DFT results

α-cristobalite SiO2(101) with 4.9 single silanols per nm², band of the bend of OH bonded to Si (the higher in wavenumber of 2 such; one mode per cell) at the reacting site before the step Al-O-H* + Hf(NMe2)4 → Al-O-Hf(NMe2)3* + HNMe2 (earlier: AlMe3 monomer binds at O-H and loses Me as CH4, then H2O replaces the grafted group's Me with OH, releasing CH4 (twice)), 1.6 nm² cell | GGA-PBEsol (remark: not checked against measurements; rough, from few k-points) | absolute IR intensity A per cell (E ∥ surface, both directions summed): 20 km/mol